Computed values

Within PBEsol + Boltzmann transport, Si-terminated MnP-type PdSi(001) with a flat, clean surface (cut with its top layer 0.73 Å above the next (Pd) layer, primitive surface cell) (remark: the same calculation in r2SCAN missed its lab check on pure metals) is found to have a fraction of drift momentum lost in surface scattering, 1 - p (0 if specular) of 0.226, a direction-averaged (ρ − ρ_bulk)·d per surface of a thick film of 4.58 μΩ cm nm, a resistivity size-effect coefficient per surface, Δρ × t, thick-film limit, transport along [010] of 7.94 μΩ cm nm, a resistivity size-effect coefficient per surface, Δρ × t, thick-film limit, transport along [100] of 1.21 μΩ cm nm, a drift-momentum loss fraction 1 − p on electron scattering, as calculated before relaxation (specular = 0) of 0.216 and a resistivity size-effect coefficient per surface, Δρ × t, thick-film limit, diffuse limit (p = 0) of 20.26 μΩ cm nm.

Within rev-vdW-DF2, an ordered monolayer of the thiol C18H38S (R-SH → RS* + ½ H2, R = octadecyl) on pristine (110) facet of Mo (grafting density 4.09 molecules/nm², 2 per simulation cell) (remark: not checked against measurements) is found to have a ΔE_rxn per molecule (vs uncoated surface + gas, negative if favourable) of -3.95 eV, a reaction energy per unit area relative to the uncoated surface and gas-phase molecules (negative = favorable) of -16.1 eV/nm² and a work function of the surface without the monolayer of 4.83 eV.

A substitutional Mo impurity at the Al site in AlN (aluminum nitride) (net charge: +1, number of unpaired electrons: 2) was studied in HSE06, where its distance between Mo and its 3 nearest N neighbours equals 1.96 angstrom, its Mo–N stretching force constant for the 3 nearest N neighbors equals 14.0 eV/Å², its distance between Mo and its 4th closest N neighbour equals 2.05 angstrom and its k_stretch(Mo–N) for the 4th nearest N equals 8.7 eV/Å².

Within HSE06 on r2SCAN+rVV10 geometries, the 180° DW on (11-20) in wurtzite-type Al0.875La0.125N (armchair inversion domain boundary, single random configuration of 240 sites) (remark: not checked against measurements) is found to have a domain-wall energy of 252 mJ/m² and a mean areal energy barrier for flat-wall motion over one step of 255 mJ/m².

Within r2SCAN ΔSCF on r2SCAN+rVV10 geometries, an O atom (in a molecule with no bond to the surface; bonded to H and C; donating an H bond to O) of intact adsorbed acetylacetone (enol) on am-SiO2 with a surface OH concentration of 4.1 per nm² (0.69 nm⁻² coverage) (remark: not checked against measurements; one small patch, and a learned potential made the glass; the surface is metastable, as it has a lower form) is found to have a core-level O 1s binding-energy shift (relative to O bonded to H and C in gaseous Hacac) of 0.11 eV, an initial-state part of the O 1s shift (relative to O bonded to H and C in gaseous Hacac) of 0.92 eV and a final-state (screening) part of the O 1s shift (relative to O bonded to H and C in gaseous Hacac) of -0.81 eV.

Within B3LYP-D4/C-PCM, the fifth transition state in the aqueous cleavage of the Si-N bond of Si(NH2)3-N(CH3)SiH3 (a cluster model of SiCN) by acid hydrolysis with H3O⁺ (3 further explicit waters, etchant at 1 mol/L, associative path; at this point: H transfer) is found to have a Si-N bond distance (bond to the leaving group) of 1.905 angstrom and an imaginary frequency magnitude of 966 cm^-1.

Within HSE06, a substitutional Mg impurity at the Si site in 4H-SiC (Si(k) site, total magnetization 3 μ_B (q = +1) and 2 μ_B (q = 0)) (remark: such barriers missed their lab check, and real ones can be far lower) is found to have a classical hole-capture energy barrier from the crossing of the configuration-coordinate curves, initial charge 0 of 0.00 eV and a non-radiative hole-capture barrier by Marcus theory, starting from charge state 0 of 0.00 eV.

Within ωB97M-V//ωB97X-D3(BJ), FeBr2(CO)4⁺ → FeBr(CO)4⁺ + Br (gas phase) (remark: not checked against measurements; a ground state's spin is unsure) is found to have an E_diss at 0 K of 1.42 eV.

the aqueous cleavage of the Si-N bond of Si(OH)2-NH in the ring Si(OH)2NH(SiH2NH) (a cluster model of silicon nitride) by HF with H3O⁺ (explicit solvation by 3 extra waters, 1 molar etchant in preassociated form, associative channel) was studied in LC-ωPBE-D3(BJ)/SMD//B3LYP-D4 (remark: this method missed its lab check; the change with temperature is unreliable; ωB97M-V's Si-N barriers are far below those from measured etch rates), where its decadic logarithm of the Eyring–Polanyi rate per bond in s⁻¹ at 80 °C with the pre-formed etchant complex at 1 mol dm⁻³ equals 10.5.

Within HSE06 (partly with r2SCAN force constants) + T-matrix and Boltzmann transport, substitutional Y in cubic diamond (C) (uncharged, spin magnetic moment 1 μB) (remark: the same calculation in r2SCAN missed its lab check; leaves out scattering by the defect's spin or reorientation; rough, as it's largely extrapolated to long waves; from a small supercell, whose images affect the defect strongly; rough, as an atom is too loosely held to be harmonic) is found to have a 300 K lattice thermal conductivity at a defect density of 1E21 cm-3 of 82.2 W m-1 K-1.

Within RPBE on rescaled r2SCAN geometries, chlorine trapped by the molybdenum vacancy in intermetallic Mo3Al [Pm-3n] (remark: not checked against measurements) is found to have a common logarithm of the vacancy content per matrix atom that puts half of the Cl in Cl–vacancy complexes at 100 °C of -75.4, a common logarithm of the vacancy content per matrix atom that puts half of the Cl in Cl–vacancy complexes at 400 °C of -42.4 and a common logarithm of the vacancy content per matrix atom that puts half of the Cl in Cl–vacancy complexes at 800 °C of -27.1.

A substitutional Ag impurity at the Al site in intermetallic NiAl [Pm-3m] was studied in PBEsol + defect scattering theory (remark: not checked against measurements), where its residual resistivity per atomic percent in the dilute limit equals 2.29 μΩ cm per at.%.